DFT-PBEsol run on AsSTh (P4/nmm), (101) surface, thickness t = 14.3 Å finished: workfunction = 4.0 eV
DFT-HSE06 run on CoHfSi (P4/nmm), (100) surface, thickness t = 7.4 Å finished: workfunction = 4.0 eV